| Compound | Space group | Theory | Remark | Result | measured |
|---|---|---|---|---|---|
| TiSiO4 | P2/c | r2SCAN | - | density 4.339 g/cm³; mean distance to the nearest neighbour 1.792 Å; lattice constant a 4.357 Å; lattice constant b 5.235 Å; lattice constant c 4.699 Å; β of the conventional cell 92.33 ° | - |
| AlGaSb2 | Pmm2 | r2SCAN | - | density 4.844 g/cm³; mean distance to the nearest neighbour 2.661 Å; lattice constant a 4.357 Å; lattice constant b 13.07 Å; lattice constant c 6.143 Å; mean distance from the Sb site to its 4 nearest neighbours 2.665 Å | - |
| CH2P4 | P1 | rVV10 | - | density 1.725 g/cm³; mean distance to the nearest neighbour 1.568 Å; lattice constant a 4.090 Å; lattice constant b 6.137 Å; lattice constant c 6.246 Å; mean distance from the P site to its first shell of neighbours 1.975 Å | - |
| Zr3C2 | C2/m | r2SCAN | - | density 6.279 g/cm³; mean distance to the nearest neighbour 2.288 Å; lattice constant a 5.785 Å; lattice constant b 9.999 Å; lattice constant c 5.785 Å; β of the conventional cell 109.8 ° | - |
| Cu2MgBaSi2 | P-3m1 | r2SCAN | - | density 4.888 g/cm³; mean distance to the nearest neighbour 2.638 Å; lattice constant a 4.188 Å; lattice constant c 7.715 Å; mean distance from the Mg site to its 12 nearest neighbours 2.761 Å | - |
| GeSnSSe | Cm | PBEsol | - | density 5.484 g/cm³; mean distance to the nearest neighbour 2.554 Å; lattice constant a 13.80 Å; lattice constant b 3.961 Å; lattice constant c 8.344 Å; β of the conventional cell 126.6 ° | - |
| Mn2MoSi | Fm-3m | r2SCAN | - | density 8.191 g/cm³; mean distance to the nearest neighbour 2.488 Å; lattice constant a 5.746 Å; mean distance from the Mo site to its 8 nearest neighbours 2.488 Å | - |
| Ni2PtRhGe2 | P4mm | r2SCAN | - | density 11.72 g/cm³; mean distance to the nearest neighbour 2.388 Å; lattice constant a 3.583 Å; lattice constant c 6.188 Å; mean distance from the Rh site to its 13 nearest neighbours 2.819 Å | - |
| InZnMg2 | Cmmm | r2SCAN | - | density 4.696 g/cm³; mean distance to the nearest neighbour 3.013 Å; lattice constant a 6.027 Å; lattice constant b 8.368 Å; lattice constant c 3.208 Å; mean distance from the Zn site to its 14 nearest neighbours 3.222 Å | - |
| Ga3InAu4Hf4 | P-43m | HSE06 | - | density 12.20 g/cm³; mean distance to the nearest neighbour 2.707 Å; lattice constant a 6.286 Å; mean distance from In to its 4 nearest neighbours 2.766 Å; mean distance from Ga to its 4 nearest neighbours 2.708 Å | - |
| HAlS2 | R3m | PBEsol | - | density 2.352 g/cm³; mean distance to the nearest neighbour 1.813 Å; lattice constant a 3.543 Å; lattice constant c 17.95 Å; mean distance from the S site to its first shell of neighbours 1.719 Å | - |
| Hg2CdTeSSe | P21 | r2SCAN | - | density 6.955 g/cm³; mean distance to the nearest neighbour 2.621 Å; lattice constant a 7.583 Å; lattice constant b 7.191 Å; lattice constant c 7.600 Å; β of the conventional cell 119.9 ° | - |
| AgCs5O2Te | P4/mmm | r2SCAN | - | density 4.384 g/cm³; mean distance to the nearest neighbour 2.773 Å; lattice constant a 5.969 Å; lattice constant c 9.909 Å; mean distance from the Ag site to its 2 nearest neighbours 2.013 Å | - |
| CsRbO | F-43m | HSE06 | - | density 4.534 g/cm³; mean distance to the nearest neighbour 3.032 Å; lattice constant a 7.002 Å; mean distance from the Cs site to its 4 nearest neighbours 3.032 Å | - |
| In3Al3Fe4Mn2 | I4/mmm | PBEsol | - | density 7.491 g/cm³; lattice constant a 3.944 Å; mean distance from Al to its 8 nearest neighbours 2.672 Å; mean distance from In to its 8 nearest neighbours 2.671 Å | - |
| Al5PAs4 | Imm2 | r2SCAN | - | density 3.453 g/cm³; mean distance to the nearest neighbour 2.425 Å; lattice constant a 3.987 Å; lattice constant b 19.93 Å; lattice constant c 5.635 Å; mean distance from the Al site to its 4 nearest neighbours 2.441 Å | - |
| Mg2Cu2Al | Immm | r2SCAN | - | density 4.157 g/cm³; mean distance to the nearest neighbour 2.552 Å; lattice constant a 4.089 Å; lattice constant b 5.097 Å; lattice constant c 7.769 Å; mean distance from the Cu site to its 10 nearest neighbours 2.669 Å | - |
| Fe3TiSi2 | P-3m1 | r2SCAN | - | density 6.895 g/cm³; mean distance to the nearest neighbour 2.404 Å; lattice constant a 3.941 Å; lattice constant c 4.863 Å; mean distance from Si to its 8 nearest neighbours 2.413 Å; mean distance from Ti to its 8 nearest neighbours 2.433 Å | - |
| KSiH3 (silylpotassium) | P21/m | r2SCAN | - | density 1.454 g/cm³; mean distance to the nearest neighbour 1.793 Å; lattice constant a 4.755 Å; lattice constant b 5.263 Å; lattice constant c 6.809 Å; β of the conventional cell 109.8 ° | - |
| Al2CuLiTe4 | I-4 | r2SCAN | - | density 4.616 g/cm³; mean distance to the nearest neighbour 2.627 Å; lattice constant a 6.162 Å; lattice constant c 12.03 Å; mean distance from the Te site to its 4 nearest neighbours 2.648 Å | - |
| GaB3PAs3 | Cm | HSE06 | - | density 4.925 g/cm³; mean distance to the nearest neighbour 2.073 Å; lattice constant a 11.58 Å; lattice constant b 3.462 Å; lattice constant c 6.109 Å; β of the conventional cell 99.77 ° | - |
| MnNb4 | I4/m | r2SCAN | - | density 8.565 g/cm³; mean distance to the nearest neighbour 2.706 Å; lattice constant a 7.217 Å; lattice constant c 3.176 Å; mean distance from the Nb site to its 14 nearest neighbours 2.972 Å | - |
| PdP2S6 | Pmna | r2SCAN | - | density 2.919 g/cm³; mean distance to the nearest neighbour 2.069 Å; lattice constant a 14.89 Å; lattice constant b 5.180 Å; lattice constant c 5.322 Å; mean distance from S to its nearest neighbour 2.045 Å | - |
| SnAgBa | P-6m2 | PBEsol | - | density 6.792 g/cm³; mean distance to the nearest neighbour 3.091 Å; lattice constant a 4.961 Å; lattice constant c 4.174 Å; mean distance from the Ag site to its 3 nearest neighbours 2.864 Å | - |
| Ti2HfC | P63/mmc | r2SCAN | - | density 7.756 g/cm³; mean distance to the nearest neighbour 2.360 Å; lattice constant a 3.067 Å; lattice constant c 15.05 Å; mean distance from the Hf site to its 12 nearest neighbours 3.101 Å | - |
| Cu2O (dicopper oxide) | P43212 | r2SCAN | doubtful | density 6.196 g/cm³; lattice constant c 11.15 Å | Cu2O (Cu2O type, Pn-3m): density 6.1 g/cm³ (293 K, X-ray density) |
| Cd4Sn2SeTe5 | P3m1 | PBEsol | - | density 7.083 g/cm³; mean distance to the nearest neighbour 2.987 Å; lattice constant a 4.276 Å; lattice constant c 20.78 Å; mean distance from the Cd site to its 6 nearest neighbours 2.991 Å | - |
| Al2Fe3Ge | P-3m1 | PBEsol | - | density 7.154 g/cm³; mean distance to the nearest neighbour 2.435 Å; lattice constant a 4.007 Å; lattice constant c 4.911 Å; mean distance from the Ge site to its 8 nearest neighbours 2.441 Å | - |
| ZnTi3C | Pm-3m | r2SCAN | - | density 5.140 g/cm³; mean distance to the nearest neighbour 2.246 Å; lattice constant a 4.149 Å; mean distance from the Zn site to its 12 nearest neighbours 2.933 Å | - |
| Cu2In2Sb | P-3m1 | r2SCAN | - | density 7.660 g/cm³; mean distance to the nearest neighbour 2.711 Å; lattice constant a 4.282 Å; lattice constant c 6.531 Å; mean distance from the Cu site to its 7 nearest neighbours 2.762 Å | - |
| W3P | Pm-3n | r2SCAN | - | density 16.50 g/cm³; mean distance to the nearest neighbour 2.519 Å; lattice constant a 4.894 Å; mean distance from the W site to its 14 nearest neighbours 2.844 Å | - |
| PtCo2Cu3 | P-6m2 | r2SCAN | - | density 11.35 g/cm³; mean distance to the nearest neighbour 2.544 Å; lattice constant a 2.582 Å; lattice constant c 12.76 Å; mean distance from the Co site to its 12 nearest neighbours 2.563 Å | - |